DFT results

compound & symmetry & functional & result \\
\hline
RbTe2O6 & Fd-3m & r²SCAN & Te 5s contribution to N(E_F) in states per eV per Te atom 0.055; Te 5p contribution to N(E_F) in states per eV per Te atom 0.010; O 2p contribution to N(E_F) in states per eV per O atom 0.026 \\
Sc2CrRh5B2 & P4/mbm & r²SCAN & Sc 3d contribution to N(E_F) in states per eV per Sc atom 0.21; Cr 3d contribution to N(E_F) in states per eV per Cr atom 0.56; Rh 4d contribution to N(E_F) in states per eV per Rh atom 0.33; B 2p contribution to N(E_F) in states per eV per B atom 0.11 \\
Ni5Zn2AlB2 & P4/mbm & r²SCAN & Ni 3d contribution to N(E_F) in states per eV per Ni atom 0.56; Zn 3d contribution to N(E_F) in states per eV per Zn atom 0.011; Al 3p contribution to N(E_F) in states per eV per Al atom 0.26; B 2p contribution to N(E_F) in states per eV per B atom 0.36 \\
PtZn2 & Immm & r²SCAN & Pt 5d contribution to N(E_F) in states per eV per Pt atom 0.15; Zn 3d contribution to N(E_F) in states per eV per Zn atom 0.007 \\